{"formula": "Cd4ZnTe5", "sg": "Cm", "xc": "HSE06 hybrid DFT", "calculated widest gap near the Fermi level [eV]": 1.595, "calculated gap between filled and empty levels [eV]": 1.595, "measured": "Cd0.8Zn0.2Te (alloy, F-43m): optical gap = 1.57 eV (300 K, transmission cut-on energy, optical transmission)"}
{"formula": "LiScIrSb", "sg": "F-43m", "case": "Li-site Na, 25% Na-doped", "xc": "PBE0", "calculated widest gap near the Fermi level [eV]": 1.908, "calculated gap between filled and empty levels [eV]": 1.908}
{"formula": "MgCd3Te4", "sg": "Cm", "xc": "HSE06 hybrid DFT", "calculated widest gap near the Fermi level [eV]": 1.892, "calculated gap between filled and empty levels [eV]": 1.892}
{"formula": "Rb3RhF6", "sg": "P-1", "case": "neutral Rb interstitial, 30-atom cell", "xc": "r2SCAN meta-GGA", "calculated widest gap near the Fermi level [eV]": 1.346, "calculated gap between filled and empty levels [eV]": 1.346}